Computed values

Crystal; Symmetry; System; Method; Remark; Result
NH4VO2(SO4)·3H2O; P21; holes; r²SCAN + spin-orbit coupling; The holes are so heavy that they may hop rather than move in bands, which the calculation assumes; "Seebeck coefficient at 600 K (doping 1e+18 per cm³) 838 μV/K; Seebeck coefficient at 600 K (doping 1e+19 per cm³) 640 μV/K; Seebeck coefficient at 600 K (doping 1e+20 per cm³) 441 μV/K; Seebeck coefficient at 600 K (doping 1e+21 per cm³) 242 μV/K"
CsLaCdTe3 (cesium lanthanum cadmium telluride); Cmcm, #63; electron transport; r²SCAN + spin-orbit coupling; -; "highest power factor over relaxation time (300 K) 6.6 ×10¹⁰ W/(m K² s); highest power factor over relaxation time (600 K) 14 ×10¹⁰ W/(m K² s); highest power factor over relaxation time (900 K) 22 ×10¹⁰ W/(m K² s)"
RbNbF6 (rubidium niobium fluoride); R-3, #148; -; r2SCAN; -; "mean on site force constant (Rb) 28 N/m; mean on site force constant (Nb) 700 N/m; mean on site force constant (F) 145 N/m"
chalcopyrite AgGaSe2; -; -; HSE06 + spin-orbit coupling; -; "undoped conductivity over relaxation time (a, 900 K) 0.00095 ×10¹⁸ per Ω m s; undoped conductivity over relaxation time (c, 900 K) 0.0010 ×10¹⁸ per Ω m s"
Ba3Mg2Cu2P4 (barium magnesium copper phosphide); P-3m1, #164; electron transport; r²SCAN + spin-orbit coupling; The undoped crystal's own electrons and holes change the coefficient by 10 μV/K or more up to 10¹⁸ per cm³ at 300 K, up to 10¹⁹ at 600 K and up to 10²⁰ at 900 K, and the second set's often at heavier doping and lower temperature too. Those values, of which some even have their sign reversed, hang on the gap, and on giving electrons and holes the same relaxation time. r2SCAN usually makes a gap too narrow. HSE06 gives these bands a gap of 0.72 eV; "highest power factor over relaxation time (300 K) 10 ×10¹⁰ W/(m K² s); highest power factor over relaxation time (600 K) 24 ×10¹⁰ W/(m K² s); highest power factor over relaxation time (900 K) 49 ×10¹⁰ W/(m K² s)"
Ag3SbS4; I-42m, #121; -; r²SCAN + spin-orbit coupling; The undoped crystal's own electrons and holes change the coefficient by 10 μV/K or more up to 10¹⁹ per cm³ at 600 K and up to 10¹⁹ at 900 K, and the second set's often at heavier doping and lower temperature too. Those values, of which some even have their sign reversed, hang on the gap, and on giving electrons and holes the same relaxation time. r2SCAN usually makes a gap too narrow. HSE06 gives these bands a gap of 1.16 eV; "undoped Seebeck coefficient (300 K) -585 μV/K; undoped Seebeck coefficient (600 K) -262 μV/K; undoped Seebeck coefficient (900 K) -166 μV/K"
BeSnP2 (beryllium tin phosphide); I-42d, #122; p-type transport; r²SCAN + spin-orbit coupling; -; "highest power factor over relaxation time (300 K) 12 ×10¹⁰ W/(m K² s); highest power factor over relaxation time (600 K) 38 ×10¹⁰ W/(m K² s); highest power factor over relaxation time (900 K) 70 ×10¹⁰ W/(m K² s)"
As2Se3; R-3m, #166; electron transport; HSE06 + spin-orbit coupling; -; "Seebeck coefficient at 300 K (doping 1e+18 per cm³) -294 μV/K; Seebeck coefficient at 300 K (doping 1e+19 per cm³) -148 μV/K; Seebeck coefficient at 300 K (doping 1e+20 per cm³) -90 μV/K; Seebeck coefficient at 300 K (doping 1e+21 per cm³) -50 μV/K"